Calculated properties

Formula; Space group; Case; experimental value; Theory; Remark; Result
HfS₆SnZr; P3m1, trigonal; neutral Snᵢ, relative to the pure elements, supercell of 36 atoms; -; PBE+D3(BJ); -; defect formation energy 0.9 eV
S₄SeTeZn₆; P3m1, trigonal; neutral v_{Zn} (site 3 of 6), 36 atoms/cell; -; DFT-PBEsol; -; calculated gap between filled and empty levels 0.000 eV
CoCu₂(001) surface; I4/mmm, tetragonal; d_slab = 11.0 Å; -; MEAM (force field); -; surface energy 1.4 J/m²
YCuZnP2; P3m1; -; -; DFT-PBEsol; -; "lattice constant a 3.920 Å; lattice constant c 6.457 Å"
NbSi₄W; C2/m, monoclinic; neutral W_{Si} (next to 2 Nb, 5 Si and 3 W), relative to the pure elements, supercell of 36 atoms; -; DFT (r2SCAN); doubtful: it includes the strain energy of another functional's geometry; defect formation energy 2.6 eV
NaCl-type aluminum arsenide; -; -; -; DFT (r2SCAN); -; density of states within about 0.4 eV of the Fermi level 0.323 states/eV per atom
inverse Heusler CoMn₂Si(110) surface; F4̄3m, cubic; d_slab = 6.0 Å; -; DFT-PBE; doubtful; "density of states within about 0.2 eV of the Fermi level 1.050 states/eV per atom; spin polarisation near the Fermi level 1.09 %; largest spin moment on one atom 2.776 μB"
Ge₅Sn₃; P4̄3m, cubic; neutral v_{Sn}, 32-atom host supercell, Ge-rich regime; -; DFT-PBE; doubtful: it includes the strain energy of another functional's geometry; defect formation energy 1.6 eV
chalcopyrite silver indium sulfide; -; Pb_{Ag}, 1/8 substitution; undoped AgInS2 (chalcopyrite, I-42d): band gap = 1.87 eV (direct); TPSS; -; "calculated widest gap near the Fermi level 0.754 eV; calculated gap between filled and empty levels 0.000 eV"
Mg₂O₃Zn; P3̄m1, trigonal; In_{Zn}, 1/9 substitution; -; DFT (r2SCAN); -; "lattice constant a 3.012 Å; lattice constant c 7.381 Å; mean distance from the doped site to its 6 nearest neighbours 2.191 Å; change in volume per atom 2.461 %"
BrClLi₆O₂; P4/mmm, tetragonal; Ni_{Li} (site 2 of 3), 1/18 substitution; -; r²SCAN+rVV10; -; "net spin moment of the cell 1 μB; largest spin moment on one atom 0.780 μB"
As₄S₃Se₃; Cm, monoclinic; 2D form, N = 2 layers; -; PBE0@PBE; doubtful; electron affinity 3.7 eV
2H-SiC; P63mc; (10-10) surface, 16.1 Å film, hydrogen-capped; -; HSE06@PBE; -; electron affinity 2.0 eV
RuAl; P4/mmm; Ga substituting for Al, under +3% of biaxial strain in the (001) plane, 25% Ga; -; DFT-PBEsol; -; "lattice constant a 3.065 Å; lattice constant c 2.901 Å; mean distance from the doped site to its 14 nearest neighbours 2.781 Å; change in volume per atom 0.008 %"
PdTh(001) surface; Pnma, orthorhombic; d_slab = 11.6 Å; -; r²SCAN+SOC; doubtful: it includes the strain energy of another functional's geometry; surface energy 1.5 J/m²
GeN₄Si₂; Cc, monoclinic; neutral v_{Ge}, relative to the pure elements, supercell of 28 atoms; -; DFT-PBEsol; -; defect formation energy 8.6 eV
CN₂VW₂(010) surface; Amm2, orthorhombic; d_slab = 4.3 Å; -; PET-OMat-S (machine-learned potential); -; surface energy 2.7 J/m²
N₄Nb₃Ta; P6̄m2, hexagonal; F_{N} (next to 3 Nb and 3 Ta), 1/16 substitution; -; SevenNet-0 (machine-learned potential); -; substitution energy -0.7 eV
ReSTe(001) surface; F4̄3m, cubic; d_slab = 15.3 Å; -; DFT-PBE; -; work function 4.7 eV
B₄C₄CaPb; I422, tetragonal; neutral Pb_{Ca}, relative to the pure elements, supercell of 40 atoms; -; DFT-PBE; -; defect formation energy 3.6 eV
HfPtS2Se2; Imm2; (110) surface, 10.6 Å film; -; BLYP; -; electron affinity 5.1 eV
GaN₆Sc₂Y₃; P3m1, trigonal; neutral Ga_{Sc} (site 1 of 2), 36 atoms/cell; -; DFT-PBE; -; "calculated widest gap near the Fermi level 0.455 eV; calculated gap between filled and empty levels 0.455 eV"
Cu₃FeY₆; P6̄, hexagonal; -; -; MACE-MPA-0 (machine-learned potential); -; "transverse speed of sound in a polycrystal 1.864 km/s; elastic Debye temperature 216.8 K"
spinel cadmium aluminate; -; Zn_{Cd}, 1/8 substitution; -; DFT-PBEsol; doubtful: it includes the strain energy of another functional's geometry; substitution energy -1.2 eV